{"compound": "3C-SiC (F-43m) at a substitutional Bi doping level of 7.6×10²⁰/cm³ (1.56% of C sites)", "system": "periodic dopants in the neutral charge state, lattice vectors of the r2SCAN-relaxed undoped host, spin-orbit effects omitted", "method": "TASK on r²SCAN geometries", "remark": "not checked against measurements; the valence band edge is ill-defined", "computed mean energy of the Bi p level in the gap (above the valence band edge) [eV]": 0.29, "computed bottom of the Bi p level in the gap (above the valence band edge) [eV]": -0.22, "computed top of the Bi p level in the gap (above the valence band edge) [eV]": 0.59, "electron filling of the bismuth p level in the bandgap [%]": 100, "share on Bi of the Bi p level in the gap [%]": 27}